Crystal; Space group; Theory; Result
SrAu2Sb2; P21/m; r2SCAN+rVV10; "electrons per atom (filled shells, Au 5d) 9.7; band centre from the Fermi level (filled shells, Au 5d) -5.06 eV; electrons per atom (filled shells, Sb 5s) 1.8; band centre from the Fermi level (filled shells, Sb 5s) -9.63 eV; electrons per atom (filled shells, Sb 5p) 3.9; band centre from the Fermi level (filled shells, Sb 5p) -3.45 eV"
Hf4SnGe; P4/mcc; DFT (r2SCAN); "electrons per atom (filled shells, Hf 5d) 3.1; band centre from the Fermi level (filled shells, Hf 5d) -1.60 eV; electrons per atom (filled shells, Sn 5s) 1.2; band centre from the Fermi level (filled shells, Sn 5s) -8.34 eV; electrons per atom (filled shells, Sn 5p) 3.0; band centre from the Fermi level (filled shells, Sn 5p) -3.38 eV"
C16H12F3N3O3S; P-1; r2SCAN+rVV10; "electrons per atom (filled shells, N 2p) 3.6; band centre from the valence band top (filled shells, N 2p) -4.46 eV; electrons per atom (filled shells, S 3p) 1.4; band centre from the valence band top (filled shells, S 3p) -6.25 eV; electrons per atom (filled shells, F 2p) 5.1; band centre from the valence band top (filled shells, F 2p) -6.23 eV"
Sr5La3Mn4W4O24; P1; r2SCAN+U; "electrons per atom (filled shells, La 5d) 1.2; band centre from the valence band top (filled shells, La 5d) -4.82 eV; electrons per atom (filled shells, La 4f) 0.2; band centre from the valence band top (filled shells, La 4f) -3.78 eV; electrons per atom (filled shells, Mn 3d) 5.2; band centre from the valence band top (filled shells, Mn 3d) -3.19 eV"
K2CaZnBi2; Ibam; r2SCAN+rVV10; "electrons per atom (filled shells, K 3p) 6.0; band centre from the valence band top (filled shells, K 3p) -14.68 eV; electrons per atom (filled shells, Zn 3d) 10; band centre from the valence band top (filled shells, Zn 3d) -6.71 eV; electrons per atom (filled shells, Bi 6s) 1.8; band centre from the valence band top (filled shells, Bi 6s) -9.91 eV"
UPd2Ga; Pnma; DFT (r2SCAN); "electrons per atom (filled shells, Ga 4s) 1.1; band centre from the Fermi level (filled shells, Ga 4s) -6.96 eV; electrons per atom (filled shells, Ga 4p) 2.1; band centre from the Fermi level (filled shells, Ga 4p) -2.95 eV"
K2MnSb2Se6; C2/m; r2SCAN+rVV10; "electrons per atom (filled shells, K 3p) 6.0; band centre from the Fermi level (filled shells, K 3p) -14.28 eV; electrons per atom (filled shells, Mn 3d) 5.3; band centre from the Fermi level (filled shells, Mn 3d) -3.32 eV; electrons per atom (filled shells, Sb 5s) 1.8; band centre from the Fermi level (filled shells, Sb 5s) -8.65 eV"
Sr3AcV2O8; C2; r2SCAN+U; "electrons per atom (filled shells, O 2p) 5.0; band centre from the valence band top (filled shells, O 2p) -4.05 eV"
YMg4Au5; P4/mmm; DFT (r2SCAN); "electrons per atom (filled shells, Y 4d) 2.3; band centre from the Fermi level (filled shells, Y 4d) -2.72 eV; electrons per atom (filled shells, Au 5d) 9.8; band centre from the Fermi level (filled shells, Au 5d) -5.02 eV"
GeNb3(PO4)6; R3; DFT (r2SCAN); "electrons per atom (filled shells, P 3p) 1.0; band centre from the valence band top (filled shells, P 3p) -8.68 eV; electrons per atom (filled shells, O 2p) 4.8; band centre from the valence band top (filled shells, O 2p) -6.24 eV"
C6H4Ag2N8; Pna21; r2SCAN+rVV10; "electrons per atom (filled shells, Ag 4d) 9.8; band centre from the valence band top (filled shells, Ag 4d) -2.38 eV; electrons per atom (filled shells, C 2p) 2.5; band centre from the valence band top (filled shells, C 2p) -5.80 eV; electrons per atom (filled shells, N 2p) 3.2; band centre from the valence band top (filled shells, N 2p) -5.11 eV"
Cs3Np2Cl9; R-3c; r2SCAN+U; "electrons per atom (filled shells, Cs 5p) 6.0; band centre from the valence band top (filled shells, Cs 5p) -7.95 eV; electrons per atom (filled shells, Np 6d) 1.7; electrons per atom (filled shells, Np 5f) 4.2; band centre from the valence band top (filled shells, Np 5f) -0.18 eV; electrons per atom (filled shells, Cl 3p) 5.5"
K2MoBr4F2; Fmmm; r2SCAN+U+rVV10; "electrons per atom (filled shells, K 3p) 6.0; band centre from the valence band top (filled shells, K 3p) -12.38 eV; electrons per atom (filled shells, Mo 4d) 3.9; band centre from the valence band top (filled shells, Mo 4d) -3.35 eV; electrons per atom (filled shells, Br 4p) 5.5; band centre from the valence band top (filled shells, Br 4p) -1.80 eV"
MoRhPd2; R3m; DFT (r2SCAN); "electrons per atom (filled shells, Mo 4d) 5.1; band centre from the Fermi level (filled shells, Mo 4d) -2.95 eV; electrons per atom (filled shells, Rh 4d) 8.1; band centre from the Fermi level (filled shells, Rh 4d) -2.95 eV; electrons per atom (filled shells, Pd 4d) 9.3; band centre from the Fermi level (filled shells, Pd 4d) -2.88 eV"
MgPtO3; Cmcm; DFT (r2SCAN); "electrons per atom (filled shells, Pt 5d) 7.7; band centre from the valence band top (filled shells, Pt 5d) -3.80 eV; electrons per atom (filled shells, O 2p) 5.0; band centre from the valence band top (filled shells, O 2p) -3.74 eV"
Ca2ZnSi3; Fmmm; DFT (r2SCAN); "electrons per atom (filled shells, Zn 3d) 9.9; band centre from the Fermi level (filled shells, Zn 3d) -8.28 eV; electrons per atom (filled shells, Si 3p) 3.6; band centre from the Fermi level (filled shells, Si 3p) -3.61 eV"
Ba2SrSbO6; R-3; DFT (r2SCAN); "electrons per atom (filled shells, O 2p) 5.2; band centre from the Fermi level (filled shells, O 2p) -1.47 eV"
LaPtBi2; P4/nmm; r2SCAN+rVV10; "electrons per atom (filled shells, La 5d) 2.2; electrons per atom (filled shells, La 4f) 0.2; band centre from the Fermi level (filled shells, La 4f) -1.85 eV; electrons per atom (filled shells, Pt 5d) 9.1; band centre from the Fermi level (filled shells, Pt 5d) -3.22 eV; electrons per atom (filled shells, Bi 6s) 1.7"
La2RhPdAs2O2; P-4m2; DFT (r2SCAN); "electrons per atom (filled shells, La 5d) 1.4; band centre from the Fermi level (filled shells, La 5d) -4.34 eV; electrons per atom (filled shells, La 4f) 0.2; band centre from the Fermi level (filled shells, La 4f) -3.54 eV; electrons per atom (filled shells, Rh 4d) 8.3; band centre from the Fermi level (filled shells, Rh 4d) -2.96 eV"
La12Ni5In; Immm; DFT (r2SCAN); "electrons per atom (filled shells, La 5d) 2.3; band centre from the Fermi level (filled shells, La 5d) -1.50 eV; electrons per atom (filled shells, La 4f) 0.2; band centre from the Fermi level (filled shells, La 4f) -1.37 eV; electrons per atom (filled shells, Ni 3d) 8.8; band centre from the Fermi level (filled shells, Ni 3d) -2.15 eV"
ordered Zr0.8Ti0.2In; P4/mmm; DFT (r2SCAN); "electrons per atom (filled shells, In 5p) 2.3; band centre from the Fermi level (filled shells, In 5p) -2.89 eV"
Hf2RuPdSb2; I-42d; DFT (r2SCAN); "electrons per atom (filled shells, Hf 5d) 2.9; band centre from the valence band top (filled shells, Hf 5d) -2.32 eV; electrons per atom (filled shells, Ru 4d) 7.6; band centre from the valence band top (filled shells, Ru 4d) -2.12 eV; electrons per atom (filled shells, Pd 4d) 9.2; band centre from the valence band top (filled shells, Pd 4d) -4.25 eV"
SrCu2GeS4; I-42m; DFT (r2SCAN); "electrons per atom (filled shells, Cu 3d) 9.8; band centre from the valence band top (filled shells, Cu 3d) -1.95 eV; electrons per atom (filled shells, Ge 4s) 1.2; band centre from the valence band top (filled shells, Ge 4s) -11.25 eV; electrons per atom (filled shells, Ge 4p) 2.2; electrons per atom (filled shells, S 3p) 4.9"
Sc2ZrOs3Si3; Amm2; DFT (r2SCAN); "electrons per atom (filled shells, Si 3p) 3.0; band centre from the Fermi level (filled shells, Si 3p) -3.89 eV"
LaRhSi3; I4mm; DFT (r2SCAN); "electrons per atom (filled shells, Si 3p) 2.6; band centre from the Fermi level (filled shells, Si 3p) -3.80 eV"
VFeRuGa; F-43m; DFT (r2SCAN); "electrons per atom (filled shells, Ga 4s) 1.1; band centre from the Fermi level (filled shells, Ga 4s) -8.02 eV; electrons per atom (filled shells, Ga 4p) 2.5; band centre from the Fermi level (filled shells, Ga 4p) -4.08 eV"
Sc2CuGe2; P4/mbm; DFT (r2SCAN); "electrons per atom (filled shells, Ge 4p) 3.2; band centre from the Fermi level (filled shells, Ge 4p) -3.16 eV"
C13H9ClN2O2; P21; r2SCAN+rVV10; "electrons per atom (filled shells, N 2p) 3.2; band centre from the valence band top (filled shells, N 2p) -4.10 eV; electrons per atom (filled shells, Cl 3p) 5.1; band centre from the valence band top (filled shells, Cl 3p) -3.43 eV"
CoSeO4·5H2O; P-1; r2SCAN+U+rVV10; "electrons per atom (filled shells, O 2p) 5.0; band centre from the valence band top (filled shells, O 2p) -3.95 eV"
Sc4GeC2As; P-6m2; DFT (r2SCAN); "electrons per atom (filled shells, Sc 3d) 1.7; electrons per atom (filled shells, Ge 4s) 1.6; band centre from the Fermi level (filled shells, Ge 4s) -7.90 eV; electrons per atom (filled shells, Ge 4p) 2.9; band centre from the Fermi level (filled shells, Ge 4p) -1.92 eV; electrons per atom (filled shells, C 2p) 3.5"
C13H9BF2N2S; Cc; r2SCAN+rVV10; "electrons per atom (filled shells, N 2p) 3.5; band centre from the valence band top (filled shells, N 2p) -5.49 eV; electrons per atom (filled shells, S 3p) 3.7; band centre from the valence band top (filled shells, S 3p) -3.50 eV; electrons per atom (filled shells, F 2p) 5.5; band centre from the valence band top (filled shells, F 2p) -4.64 eV"
BiIn2SbO8; Cmmm; DFT (r2SCAN); "electrons per atom (filled shells, In 5p) 0.7; band centre from the valence band top (filled shells, In 5p) -3.22 eV; electrons per atom (filled shells, Sb 5s) 0.7; band centre from the valence band top (filled shells, Sb 5s) -7.91 eV; electrons per atom (filled shells, Sb 5p) 1.1; band centre from the valence band top (filled shells, Sb 5p) -4.46 eV"